Calculated properties

At the PBE0-D3(BJ)/SMD//B3LYP-D4 level, Si–Si bond scission by OH⁻ in water for the silicon model cluster Si(OH)3–SiH2OH (extra explicit waters: 3, etchant: 1 M, mechanism: associative) (remark: this method missed its lab check) shows a free energy of the product complex with respect to the isolated reactants at 25 °C of -143.4 kJ mol⁻¹.

At the RPBE level, a pseudomorphic Pb overlayer on Mg(0001) (remark: the same calculation in r2SCAN+rVV10 missed its lab check on wetting; a layer relaxed to another structure in this method) shows a ΔEf (ML 2) per atom vs. unstrained bulk metal of 0.28 eV and a ΔEf (ML 3) per atom vs. unstrained bulk metal of 0.21 eV.

According to PBEsol (partly with r2SCAN force constants) + T-matrix and Boltzmann transport, Be on Zn's site in ZnInGaO4 in R3m (ordered model, neutral, 1e20 defects/cm³) (remark: the same calculation in r2SCAN missed its lab check; the real, disordered material conducts heat much less well) has a mean defect scattering rate of 0.5 THz phonons of 0.020 ns⁻¹, a mean defect scattering rate of 1 THz phonons of 0.24 ns⁻¹, a mean defect scattering rate of 1.5 THz phonons of 1.1 ns⁻¹, a mean defect scattering rate of 2 THz phonons of 2.7 ns⁻¹, a mean defect scattering rate of 3 THz phonons of 34 ns⁻¹ and a mean defect scattering rate of 4 THz phonons of 49 ns⁻¹.

At the PBEsol on HSE06 geometries level, the Zn_Si defect in diamond cubic elemental silicon (charge state 0, S = 1, approximately C_3v symmetry) (remark: the ground state is unsure; sensitive to the k-mesh) shows a summed spin population Σρ(Si) of 1.83 electrons and a summed spin population Σρ(Zn) of 0.17 electrons.